Simulation summary

When Na7Al3O8 (P-1, #2) is calculated with r²SCAN, the E_form is -2.37 eV per atom.
When Ta3Al2C (P4_132, #213) is calculated with r²SCAN, the E_form is -0.53 eV per atom.
We ran r2SCAN+rVV10 on α-RbN3 and found that its E_form is -0.24 eV per atom. Measurements on RbN3 (I4/mcm) find a formation enthalpy of -0.42 kJ/mol, or -0.0011 eV/atom (298 K).
We ran r2SCAN+rVV10 on Ge2Te3 (P-31m, #162) and found that its E_form is -0.03 eV per atom.